Formula  Space group  Case  Functional  Remark  Result  measured
MgSiO₃ perovskite  -  Cu atom occupying a Mg lattice site, 1 in every 8 substituted  HSE06  -  calculated largest gap near EF 3.937 eV; calculated occupied-unoccupied gap 3.352 eV; total magnetic moment per cell 1 μ_B; max. atomic spin moment ms 0.776 μ_B  undoped MgSiO3 (enstatite, Pbca): band gap 8.8 eV (300 K, normal-incidence specular reflectance)
Ti-Ru-Ag-Al compound TiRuAgAl  I4̄m2, tetragonal  -  r²SCAN  -  density of states N(E) averaged over approximately EF ± 0.4 eV 0.698 states/eV per atom  -
Ti₂Co₃NiSi₃Ge  P1, triclinic  -  PET-OMat-S (machine-learned potential)  -  polycrystalline transverse sound velocity 3.239 km/s; elastic Debye temperature θD 457.8 K  -
MnPdTe₂ (manganese palladium telluride)  R3m, rhombohedral  Bi atom occupying a Te lattice site (next to 3 Mn and 1 Pd), 1 in every 14 substituted  rev-vdW-DF2  doubtful: it includes the strain energy of another functional's geometry  substitutional energy 0.9 eV  -